DFT results

- Li2CN2 [I4/mmm], +5.4% [100]/[001] shear strain: LDA E_strain 0.499 meV per atom, shear stress 0.281 GPa
- PbSb2O6 [P-31m], -1% biaxial strain in the (0001) plane: PET-MAD-S 1.6 (machine-learned potential) E_strain 2.677 meV per atom, average in-plane stress (tensile positive) -2.907 GPa
- ScAlN2 [R3m], +1% uniaxial strain along [1-100], other dimensions held: PBEsol E_strain 0.953 meV per atom, uniaxial stress (tension positive) 2.702 GPa
- Na3As-type Li3P, (0001)-plane biaxial strain: -2%: PBEsol E_strain 5.326 meV per atom, average in-plane stress (tensile positive) -2.774 GPa
- CdTe, (001)-plane biaxial strain: +1.5%: PET-OMat-S+D3(BJ) (machine-learned potential) E_strain 1.335 meV per atom, average in-plane stress (tensile positive) 0.472 GPa
- fcc Ca [Fm-3m], +1% biaxial strain in the (111) plane: r2SCAN E_strain 1.097 meV per atom, average in-plane stress (tensile positive) 0.414 GPa
- 2H-Si, (0001)-plane biaxial strain: +3%: SCC-DFTB (tight binding) E_strain 24.60 meV per atom, average in-plane stress (tensile positive) 6.184 GPa
- ordered Sn0.5Ge0.25Si0.25 [P-4m2], (001)-plane biaxial strain: +1.2%: r2SCAN E_strain 2.391 meV per atom, average in-plane stress (tensile positive) 1.200 GPa
- BN [F-43m], (001)-plane biaxial strain: -4.5%: revTPSS E_strain 73.02 meV per atom, average in-plane stress (tensile positive) -46.61 GPa
- ordered Sc0.5In0.5N [P3m1], (0001)-plane biaxial strain: -1%: PET-MAD-S 1.6 (machine-learned potential) E_strain 1.741 meV per atom, average in-plane stress (tensile positive) -1.914 GPa
- Au, (110)-plane biaxial strain: +1.5%: BLYP (remark: doubtful) E_strain 2.071 meV per atom
- ZnO [F-43m], -1.2% uniaxial strain along [110]: MACE-MPA-0 (machine-learned potential) E_strain 0.661 meV per atom, uniaxial stress (tension positive) -1.419 GPa
- GaAs, (111)-plane biaxial strain: +1.5%: MS2 E_strain 5.460 meV per atom, average in-plane stress (tensile positive) 2.384 GPa
- Ga2Au [Fm-3m], (001)-plane biaxial strain: +3%: PET-OMat-S (machine-learned potential) E_strain 4.793 meV per atom, average in-plane stress (tensile positive) 1.346 GPa
- GeSiC2 [R3m], +1% biaxial strain in the (0001) plane: optB88-vdW E_strain 3.344 meV per atom, average in-plane stress (tensile positive) 4.428 GPa
- rock-salt SrO [Fm-3m], (001)-plane biaxial strain: +2.25%, cell clamped out of plane: rigid-ion Morse (force field) E_strain 9.726 meV per atom, average in-plane stress (tensile positive) 3.788 GPa